Q: What does vdW-DF-cx give for Cd₃N₂ in R-3c?
A: The formation energy from the elements is 0.27 eV atom⁻¹.
Measurements on Cd3N2 (Sc2O3 type, Ia-3) find a formation enthalpy of 38.6 kcal/mol (298 K).

Task: estimate the GGA-PBEsol result for ZnS in P3m1.
Answer: formation energy from the elements -0.83 eV atom⁻¹
Experiment gives ZnS (sphalerite, F-43m) a formation enthalpy of -206 kJ/mol, or -1.068 eV/atom (298 K).

Q: What does rSCAN give for SnGeSeTe in R3m (remark: doubtful: it includes the strain energy of another functional's geometry)?
A: The formation energy from the elements is -0.19 eV atom⁻¹.

Task: estimate the PET-OMat-S (machine-learned potential) result for Ni₄InSn₂Sb in Pmm2.
Answer: formation energy from the elements -0.14 eV atom⁻¹

Q: What does HSE give for Na₂Ge₂Se₅ in P2₁/c?
A: The formation energy from the elements is -0.67 eV atom⁻¹.

Task: estimate the r²SCAN result for In₂Se in C2/m (remark: doubtful: it includes the strain energy of another functional's geometry).
Answer: formation energy from the elements -0.33 eV atom⁻¹

Q: What does PET-OMat-S+D3(BJ) (machine-learned potential) give for Mg₂CdCl₆ in C2/m?
A: The formation energy from the elements is -1.88 eV atom⁻¹.

Q: What does r²SCAN give for Pb₃Ge₅ in R3m?
A: The formation energy from the elements is 0.19 eV atom⁻¹.

Q: What does PET-OMAD-S (machine-learned potential) give for InB₂N₃ in P6₃/m (remark: doubtful: it includes the strain energy of another functional's geometry)?
A: The formation energy from the elements is -0.60 eV atom⁻¹.

Task: estimate the GGA-PBEsol result for Ni₆Au₂SnPb₁₁ in Pm.
Answer: formation energy from the elements 0.04 eV atom⁻¹

Q: What does rSCAN give for ordered LaP₀.₂Sb₀.₈ in I4/mmm (remark: doubtful: it includes the strain energy of another functional's geometry)?
A: The formation energy from the elements is -1.54 eV atom⁻¹.

Task: estimate the GGA-PBEsol result for Ir₃Ag₂Cu₂ in I4mm.
Answer: formation energy from the elements 0.20 eV atom⁻¹

Q: What does HSE give for Cu₂B₂S₃Se in Pc?
A: The formation energy from the elements is -0.39 eV atom⁻¹.

Q: What does r²SCAN give for CuGe₂As₃ in Cc?
A: The formation energy from the elements is -0.07 eV atom⁻¹.

Task: estimate the vdW-DF3-opt2 result for In₄Al₂N₅As in P3m1.
Answer: formation energy from the elements -0.37 eV atom⁻¹

Q: What does BLYP give for FeCo2PtNi4 in Pmmm (remark: doubtful: it includes the strain energy of another functional's geometry)?
A: The formation energy from the elements is -0.02 eV atom⁻¹.